DFT results

HSE06 ΔSCF on r2SCAN+rVV10 geometries predicts that a C atom (in C4H12NOSi; bonded to N and 3 C) of the adsorbed product of the step O-SiH2(NHtBu)* + OH → O-SiH(NHtBu)(OH)* + H (earlier: SiH2(NHtBu)2 binds at O-H and loses NHtBu as tBuNH2) on α-cristobalite SiO2(101) with 4.9 single silanols per nm² (coverage 0.61 per nm²) (remark: its lab check passed, but had no case like this; the product may have lower forms) has a C 1s core-level binding energy (CLBE, from the surface's pre-adsorption vacuum level, aligned to one measured peak) of 291.70 eV.
r2SCAN ΔSCF on r2SCAN+rVV10 geometries predicts that a C atom (bonded to 3 H and Si) of intact adsorbed SiMeCl3 on (-111)-oriented monoclinic HfO2 after surface hydroxylation (2.3 × 10¹⁴ terminal and 2.3 × 10¹⁴ bridging OH groups/cm²) (coverage 0.76 per nm²) (remark: its lab check passed, but had no case like this; at best metastable, as a reacted form is lower) has a C 1s core-level binding energy (CLBE, from the surface's pre-adsorption vacuum level, aligned to one measured peak) of 289.53 eV.